rhombohedral ordered ScSi₀.₅Ge₀.₅Se₃ (#146), -1.5% equibiaxial strain in (0001) by rVV10 (remark: without LO-TO splitting) → highest zone-center phonon 431 cm⁻¹
Cd5S4Te (P3m1) by MACE-MPA-0 (machine-learned potential) (remark: without LO-TO splitting) → highest zone-center phonon 269 cm⁻¹